Simulation summary

Formula  Case  Method  Remark  Result
elementary step CNH* → NH* + C* on RuAl(110) with mixed Al/Ru termination  -  rev-vdW-DF2  this method missed its lab check  barrier height from the adsorbed reactant to the transition state 0.98 eV
CH₃CH(CH₃)OH* → CH₃C(CH₃)OH* + H* on Mo(110) precovered with 3.6 PF₃/nm²  1.12 nm² cell  RPBE//rev-vdW-DF2  -  barrier height from the adsorbed reactant to the transition state 1.37 eV; TS energy shift, covered minus clean surface, gas-referenced 0.20 eV
reaction Ru(Me-amd)2(CO)2* → Ru(Me-amd)2(CO)* + CO* on Ru(10-15) precovered with 5.9 O per nm²  1.69 nm² cell, Me-amd: N,N'-dimethylacetamidinate  RPBE//rev-vdW-DF2  the layer rearranges into a higher form than its reference, and a lower one may exist; the search may have missed a lower arrangement of the layer; only an estimate, as no saddle converged; the reactant is unbound in this method, so this means little  barrier height from the adsorbed reactant to the transition state 0.33 eV
reaction Rh(EtCp)(cod)* → Rh(cyclo[CCH2CH2CHCHCH2CH2CH])(EtCp)* + H* on Rh(211) precovered with 7.3 CO per nm²  1.78 nm² cell, cod: 1,5-cyclooctadiene  RPBE//rev-vdW-DF2  the reactant is unbound in this method, so this means little  barrier height from the adsorbed reactant to the transition state 0.22 eV
AlH₂I* → AlH₂* + I* on η2-CuAl(001) (Al/Cu-terminated, axis convention b < c < a)  -  rev-vdW-DF2  this method missed its lab check  barrier height from the adsorbed reactant to the transition state 0.09 eV; E_a,app (from the gas-phase reactant) -2.12 eV
acac ligand detachment from Ir(acac)3* to give Ir(acac)2* + acac* on Ir(211) with H preadsorbed at 5.5 × 10¹⁴ atoms/cm²  1.82 nm² cell, acac: acetylacetonate  rev-vdW-DF2  this method missed its lab check on clean surfaces' barriers; DFT didn't follow the whole path  barrier height from the adsorbed reactant to the transition state 1.21 eV
reaction Al(N(CH3)2)3* → Al(N(CH3)2)2* + N(CH3)2* on Al/Ni-terminated NiAl(110) precovered with 21.9 Ni per nm²  1.64 nm² cell  r²SCAN+rVV10//rev-vdW-DF2  the same calculation in rev-vdW-DF2 missed its lab check on clean surfaces' barriers; may include the slab's own magnetism; the program warned about an electronic state  barrier height from the adsorbed reactant to the transition state 0.64 eV; E_a,app (from the gas-phase reactant) -3.62 eV; TS energy shift, covered minus clean surface, gas-referenced -1.61 eV
reaction Rh(CO)* → Rh* + CO* on Si-terminated MnP-type RhSi(011) (axes b < a < c) precovered with 2.5 Cl per nm²  1.58 nm² cell  RPBE//rev-vdW-DF2  -  barrier height from the adsorbed reactant to the transition state 1.31 eV; reverse activation energy relative to the separately adsorbed products 0.48 eV; TS energy shift, covered minus clean surface, gas-referenced 0.25 eV
adsorbed SiCl₄ → adsorbed SiCl₃ + adsorbed Cl on Ni/Si-terminated NiSi(111) bearing 1.9 Me-amd ligands per nm²  1.54 nm² cell, Me-amd: N,N'-dimethylacetamidinate  rev-vdW-DF2  this method missed its lab check on clean surfaces' barriers; the search may have missed a lower arrangement of the layer; the saddle is mainly another motion than the bond's breaking  barrier height from the adsorbed reactant to the transition state 0.61 eV; E_a,app (from the gas-phase reactant) 0.08 eV
dissociation of adsorbed Al(CH₂CHCH₂)(CH₃) into adsorbed Al(CH₃) and CH₂CHCH₂ on the Al-terminated Ni₂Al₃(10-11) surface  -  RPBE//rev-vdW-DF2  -  barrier height from the adsorbed reactant to the transition state 0.25 eV
reaction Co(Me-amd)2* → Co(CH3NC(CH2)NCH3)(Me-amd)* + H* on Si-terminated CoSi2(111) precovered with 6.1 I per nm²  1.49 nm² cell, Me-amd: N,N'-dimethylacetamidinate  optB88-vdW//rev-vdW-DF2  the same calculation in rev-vdW-DF2 missed its lab check on clean surfaces' barriers; an adsorbed state may be short-lived; the surface itself rearranges; the search may have missed a lower arrangement of the layer  barrier height from the adsorbed reactant to the transition state 2.10 eV
splitting of surface-bound NiCl₂ into adsorbed NiCl and one chlorine adatom on the silicon-terminated (111) face of NiSi₂ precovered with 6.1 iodine atoms per square nanometer  1.15 nm² cell  optB88-vdW//rev-vdW-DF2  the same calculation in rev-vdW-DF2 missed its lab check on clean surfaces' barriers; a bond is so stretched that an adsorbate may be little more than its pieces; further bonds break past the saddle  barrier height from the adsorbed reactant to the transition state 0.11 eV
iodine transfer from cyclo[C(CH₃)(SiI₂)CHCHCHCH]* to the Si-terminated ZrSi₂(021) surface (axes c < a < b), giving cyclo[C(CH₃)(SiI)CHCHCHCH]* + I*  -  RPBE//rev-vdW-DF2  the saddle has no imaginary mode on a rigid slab; the barrier may be too low, as DFT didn't follow the whole path  barrier height from the adsorbed reactant to the transition state 0.03 eV
reaction Hf(N(CH3)2)3Cp(NH)* → Hf(N(CH3)2)2Cp(NH)* + N(CH3)2* on Hf/N-terminated HfN(100)  -  optB88-vdW//rev-vdW-DF2  the same calculation in rev-vdW-DF2 missed its lab check  barrier height from the adsorbed reactant to the transition state 0.47 eV
surface reaction SiBr₂Cl(ads) → SiBr₂(ads) + Cl(ads) on ScSi(010) with mixed Sc/Si termination (c < a < b)  -  RPBE//rev-vdW-DF2  the barrier may be too low, as DFT didn't follow the whole path  barrier height from the adsorbed reactant to the transition state 0.10 eV
the reaction MoH2Cp2* → MoH2(Cp)* + (Cp)* on Si-terminated tetragonal MoSi2(112) precovered with 7.3 H per nm²  1.65 nm² cell  r²SCAN+rVV10//rev-vdW-DF2  the same calculation in rev-vdW-DF2 missed its lab check on clean surfaces' barriers; the surface itself rearranges; the layer rearranges into a higher form than its reference, and a lower one may exist; DFT didn't follow the whole path  barrier height from the adsorbed reactant to the transition state 2.27 eV; E_a,app (from the gas-phase reactant) 0.71 eV
reaction Cu(Cp)* → Cu(cyclo[CCHCHCHCH])* + H* on Al/Cu-terminated θ-CuAl2(101)  -  r²SCAN+rVV10//rev-vdW-DF2  the same calculation in rev-vdW-DF2 missed its lab check  barrier height from the adsorbed reactant to the transition state 1.47 eV
reaction Zr(CH3)(Cp)* → Zr(Cp)* + CH3* on Al-terminated D023-ZrAl3(110)  -  r²SCAN+rVV10//rev-vdW-DF2  the same calculation in rev-vdW-DF2 missed its lab check  barrier height from the adsorbed reactant to the transition state 0.58 eV
the reaction SiH2Cl2* → SiHCl2* + H* on Co/Si-terminated CoSi(100) precovered with 0.6 iPr-dad per nm²  1.56 nm² cell, iPr-dad: 1,4-diisopropyl-1,4-diazabutadiene  rev-vdW-DF2  this method missed its lab check on clean surfaces' barriers; an adsorbed state may be short-lived  barrier height from the adsorbed reactant to the transition state 0.30 eV
surface step Al(C₂H₅)₃(ads) → Al(C₂H₅)₂(ads) + C₂H₅(ads) on Al/Sc-terminated Al₃Sc(111) with a preadsorbed Br coverage of 6.9 nm⁻²  1.16 nm² cell  rev-vdW-DF2  this method missed its lab check on clean surfaces' barriers  barrier height from the adsorbed reactant to the transition state 1.11 eV; E_a,app (from the gas-phase reactant) 0.51 eV